Calculated properties

1. ordered Sr0.5Ca0.5AgAs in P-3m1, (11-20) surface plane, 4.5 Å thin film: r2SCAN+rVV10 VBM depth below vacuum 3.66 eV
2. S3 Zr1 in P2_1/m, 2D sheet, 1 ML: rev-vdW-DF2 VBM depth below vacuum 6.14 eV
3. Ga4AlAs5 in Imm2, (100) surface, 8.1 Å film: optB88-vdW VBM depth below vacuum 5.12 eV
4. Br6 Ge1 Mn2 in C2/m, 2D sheet, 1 ML: rMS-RPBEl VBM depth below vacuum 6.19 eV